When diffusion of the interstitial Al along the Σ13 (510)[001] symmetric tilt grain boundary in rock-salt TiN is calculated with DFT-r2SCAN (remark: not checked against measurements), the segregation energy from the same defect in bulk TiN (negative if bound) is -8.42 eV.